Compound, Symmetry, Case, Method, Remark, Density of states within about 0.4 eV of the Fermi level [states/eV per atom], Spin polarisation near the Fermi level [%]
CmO2, Fm-3m, "Y atom occupying a Cm lattice site, 1 in 8", HSE06, doubtful, 0.225, 100